Calculated properties

Ge(100)-(2×1):H with one H on each dimer atom, etch step (*Ge)GeBr3 + Br(g) → *Ge• + GeBr4(g) (Br• breaking the last Ge-Ge back bond; once the site has reacted with 2 HBr), cell area 1.28 nm² by r2SCAN+rVV10 (remark: its electronic state is in doubt) → germanium-bromine distance in the transition-state geometry, for the bond that forms 2.41 angstrom, r‡(Ge-Ge), bond cleaved in the reaction 2.94 angstrom, lower bound on the magnitude of the transition-state imaginary frequency 41 cm⁻¹